Simulation summary

r2SCAN+SOC run on BaPdCdGa (#160), -2% uniaxial deformation along [0001] finished: V/N = 26 Å³ per atom
PBEsol run on CdHgZnSe₃ (#8) finished: V/N = 26 Å³ per atom
HSE06 run on CaSb₂SnO₆ (#146) finished: calculated energy gap = 4.3 eV
r2SCAN+SOC run on TaWMoSi₆ (#42) finished: V/N = 14 Å³ per atom
r²SCAN run on AuZnGaSe₃ (#8) finished: enthalpy of formation = -0.5 eV/atom
PBEsol run on Rb₄CdP₂ (#166) finished: harmonic average of the effective mass of holes over crystal directions = 1.872 m_0, isotropic shear modulus μ (Hill approximation) = 7.36 GPa, E_VRH = 19.09 GPa, elastic stiffness constant C11 = 27.20 GPa, elastic stiffness constant C12 = 10.11 GPa
PET-OMat-S (machine-learned potential) run on CaCu2GaSi (I4mm) finished: enthalpy of formation = -0.3 eV/atom
rev-vdW-DF2 run on V₃Mo₂ (#69) finished: calculated energy gap = 0.0 eV
LDA run on KBeSb (#187) finished: harmonic average of the effective mass of holes over crystal directions = 0.310 m_0
PET-OMAD-S (machine-learned potential) run on AlBN₂ (#115) finished: average lattice thermal conductivity at 300 K = 119.0 W/m·K, κ_lat ⊥ c at 300 K = 137.7 W/m·K, κph ∥ c at 300 K = 81.43 W/m·K, isotopically pure lattice thermal conductivity κ_pure at 300 K, averaged over x, y and z = 122.1 W/m·K
TM run on Sn₇C (#215) finished: V/N = 29 Å³ per atom
MACE-MPA-0 (machine-learned potential) run on YZr₂N₃ (#164) finished: frequency of the lowest Γ-point optical mode (negative values denote imaginary frequencies) = 113.3 cm^-1